crystal & system & theory & remark & surface-normal component of the infrared intensity per cell [km/mol] \\
\hline
($\bar{1}$11) facet of monoclinic ZrO$_{2}$ hydroxylated to 4.5 bridging OH sites per nm² & band of the Zr-O stretch of OH bonded to Zr (one mode per cell) at the reacting site after the step O-HfCl3* + H2O → O-HfCl2(OH)* + HCl (earlier: HfCl4 binds at O-H and loses Cl as HCl), 1.3 nm² cell & r2SCAN+rVV10 & not checked against measurements; the product may have lower forms; less sure, as it couples to atoms that were held & 8.3 \\